Calculations on Ca3Mg2Fe(CO3)6 in P-1 with r²SCAN+U and HSE06 yield a static dielectric constant of 7.7.
Calculations on LaPdF6 in P-1 with r²SCAN and HSE06 yield a static dielectric constant of 10.2.
With r2SCAN meta-GGA, we obtain for CuSnIrS4 in Imma a static dielectric constant of 12.7.
With r2SCAN meta-GGA, we obtain for In2MoO6 in P42/mnm a static dielectric constant of 39.1.